Calculated properties

At the r²SCAN + spin-orbit coupling level, AgCuGa$_{2}$Se$_{4}$ (space group I$\bar{4}$) shows a valence split off energy of 0.15 eV, a valence spin splitting of 10 meV, a valence spin splitting coefficient α of 0.24 eV Å, a conduction spin splitting of 0.00 meV and a conduction spin splitting coefficient α of 0.11 eV Å. According to r²SCAN, La$_{2}$PtAu (space group Amm2) has a wavelength (dip in reflectance) of 500 nm and a reflectance (dip in reflectance) of 34 %. According to r²SCAN, Sc2HfPt3 (space group Immm) has a resistivity times mean free path along worst axis of 36.7 ×10⁻¹⁶ Ω m². According to HSE, Ba$_{6}$SbS$_{2}$Cl$_{3}$ (space group C2/m) has a calculated band gap with spin-orbit coupling of 0.00 eV. According to r²SCAN, Zr2Pd4Al3 (space group C2/m) has a formation energy of -0.76 eV/atom. According to r²SCAN, Rb$_{2}$In$_{4}$O$_{7}$ (space group P$\bar{3}$1m) has an electrons per atom (filled shells, O 2p) of 5.0 and a band centre from the valence band top (filled shells, O 2p) of -1.41 eV. According to r²SCAN, NaLaMgH$_{6}$ (space group P3) has a mean Bader charge (Na) of 0.85 e, a mean Bader charge (La) of 1.83 e, a mean Bader charge (Mg) of 1.66 e and a mean Bader charge (H) of -0.72 e. At the HSE level, CsKSnF$_{4}$ (space group I4mm) shows a calculated least direct gap of 4.94 eV, a calculated band gap with spin-orbit coupling of 4.65 eV and a calculated least direct gap with spin-orbit coupling of 4.88 eV. At the r²SCAN level, TaNb$_{4}$Ni$_{4}$P$_{4}$ (space group I4/m) shows a states at the Fermi level of 0.40 per eV per atom. According to r²SCAN, BaSr$_{5}$Au$_{6}$ (space group Cmmm) has a nearest neighbours (Sr–Au) of 3.26 Å and a nearest neighbours (Ba–Au) of 3.37 Å. At the r²SCAN+U+rVV10 level, Co$_{5}$FeO$_{12}$ (space group C2/m) shows a formation energy of -0.86 eV/atom. According to r²SCAN, MgRhAsO$_{6}$ (space group P$\bar{3}$1c) has a quadrupole coupling size (O) of 4.95 MHz and a highest NQR line (O) of 1.37 MHz. According to r²SCAN, Zn$_{3}$MnSe$_{4}$ (space group I$\bar{4}$2m) has a distance to the next valence band of its spin of 0.02 eV. According to HSE, C$_{16}$H$_{14}$BaO$_{8}$ (space group C2/c) has a calculated least direct gap of 4.21 eV and a calculated band gap with spin-orbit coupling of 4.19 eV. At the r²SCAN level, NiRuZnGa (space group Pmmm) shows a states at the Fermi level of 0.37 per eV per atom. At the r²SCAN level, La5Pt2Si2 (space group Cmce) shows a mean Bader charge (La) of 1.37 e, a mean Bader charge (Pt) of -1.85 e and a mean Bader charge (Si) of -1.56 e.